crystal; space group; case; method; remark; result; observed
CoNiAl₂; P4/mmm; at 8 GPa; LDA; -; lowest zone-centre optic mode frequency (negative when imaginary) 204.5 1/cm; -
ordered Sn₀.₇₅Si₀.₂₅O₂; R-3; biaxially strained by -3% in the (10-10) plane; PBE; -; average in-plane stress (σ_xx + σ_yy)/2 (tensile > 0) -14.29 GPa; -
ordered In₀.₈Ga₀.₂Sb; R3m; at 6 GPa; LAK; doubtful: the gap is so narrow that the bands may be crossed or inverted; calculated energy gap 0.1 eV; In0.8Ga0.2Sb (alloy, F-43m) at ambient pressure: band gap 0.23 eV (polycrystal, 300 K, electrical and optical)
GePb₂C₂Sn; Imm2; -; PBEsol; -; "calculated density 8.164 g cm⁻³; nearest-neighbor distance averaged over all atoms 2.298 angstrom; unit-cell edge length a 3.900 angstrom; b 11.68 angstrom; unit cell dimension c 5.622 angstrom; average distance from the Pb site to its 3 nearest neighbors 2.337 angstrom"; -
silver(I) sulfide; Fm-3m; -; PW91; doubtful: it includes the strain energy of another functional's geometry; E − E(Cmcm) 74.14 meV/atom; -
Re₃Co₃Pt₂; P-6m2; -; LDA; -; net magnetization 0.3 Bohr magnetons per atom; -
V₄AlSe₈; F-43m; -; WC; -; net magnetization 0.4 Bohr magnetons per atom; -
Ru₅Ni₃; Pmm2; -; PET-OMat-S (machine-learned potential); -; "polycrystalline shear modulus in the Voigt-Reuss-Hill approximation 119.5 GPa; Hill Young's modulus E_H 310.3 GPa"; -